Simulation summary

When Al(CH$_{3}$)$_{3}$Cl* on Rh(100) is calculated with rev-vdW-DF2, the Bader net charge Q$_{ads}$ is -0.19 e, the ΔΦ upon adsorption (1 adsorbate per 1.16 nm²) is -0.58 eV and the highest adsorbate normal-mode frequency (harmonic approximation) is 3022 cm-1. We ran HSE06 on r²SCAN geometries on an In atom (bonded to 6 O; 3.62 Å from the defect) (the higher in coupling of 2 such) at an O vacancy (charge 0; the missing O was bonded to 2 In and 1 Ga; nearest metals In at 1.7 Å, In at 1.9 Å, Ga at 2.6 Å, Ga at 3.1 Å and Ga at 3.4 Å) in a-In–Ga–Zn–O with cation ratio In:Ga:Zn = 3:2:1 (remark: such values missed their lab check, which had only other elements; a learned potential made the glass) and found that its C_Q (e²qQ/h) of ¹¹⁵In is -218 MHz. We ran DFT-HSE06 on the $\mathrm{Cd_{Ga}}$-$\mathrm{Be_{Ga}}$ complex in α-gallium nitride (in its lowest form at each charge) (remark: the pair may not be bound; not checked against measurements) and found that its lowest diagonal component of the elastic dipole tensor in its principal axes, for charge state -2 and a Fermi level at the valence band edge (positive if it swells the crystal) is 0.7 eV, its middle eigenvalue of the elastic dipole tensor, charge state -2, E$_{F}$ at the valence band maximum (positive for lattice expansion) is 1.6 eV and its maximum principal elastic dipole, charge -2, E$_{F}$ − E$_{VBM}$ = 0 (positive for expansion) is 5.5 eV. When the reaction SiH3N(CH3)2* → SiH2N(CH3)2* + H* on Si-terminated CoSi2(111) precovered with 1.8 PF3 per nm² (1.12 nm² cell) is calculated with harmonic transition-state theory on r²SCAN+rVV10//rev-vdW-DF2 (remark: the same calculation in rev-vdW-DF2 missed its lab check on clean surfaces' barriers; may be too fast, as any rise to the separated fragments isn't counted), the log10 of the forward rate constant in s⁻¹ at 200 °C is 9.3, the log10 of the forward rate constant in s⁻¹ at 300 °C is 9.9 and the log10 of the forward rate constant in s⁻¹ at 400 °C is 10.3.